Computed values

Compound, Space group, Case, Functional, Remark, Result
Ca₂GeP₂, Cmc2₁, "Ca_Ge[0] center, 30-atom cell", r²SCAN, -, mean radial shift ⟨Δr⟩ of the defect's first neighbours (negative if inward) 0.116 angstrom; largest host-atom relaxation distance 0.577 angstrom
Na₅GaGe₂, P2₁/m, -, r²SCAN, -, a-axis lattice constant 5.586 angstrom; b-axis lattice constant 9.228 angstrom; c-axis lattice parameter 8.240 angstrom
Pb₅SSe₃Te, I4mm, "(100) face, 4.3 Å film", r²SCAN, -, valence band maximum below the vacuum level 4.97 eV
Rb₃FeO₃, C2/m, -, r²SCAN+rVV10, -, largest single-site spin moment (m_max) 3.660 μB
Al₂SiS, I4̄2d, "(110) face, 15.7 Å film", GGA-PBEsol, -, electron affinity χ 4.56 eV
monoclinic FeAsO₄, -, "(001) face, 11.0 Å film", HISS, not the ground state, magnetic moment per atom 0.72 μB per atom
InGa₄As₂Sb₃, R3m, "Ge_Sb center (site 3 of 3), 1 in 9", SOGGA11, doubtful: it includes the strain energy of another functional's geometry, energy of substitution 0.18 eV
KAgO₂, Pmmm, "Vac_K[0] center, 32-atom cell, from the pure elements", r²SCAN, -, energy of formation 3.91 eV
NbMo6, R-3, "(10-10) surface, 3.4 Å film", HSE, -, electron work function 4.38 eV
CdZn2STe2, P3m1, "(11-20) surface, 4.2 Å film", PBEsol+D3(BJ), -, electron affinity χ 3.10 eV
Hf₂TaNbCr₂N₆, C2, -, r²SCAN, -, magnetic moment per atom 0.44 μB per atom
PbClBr, Pnma, "(110) face, 7.8 Å film", rev-vdW-DF2, -, valence band maximum below the vacuum level 6.91 eV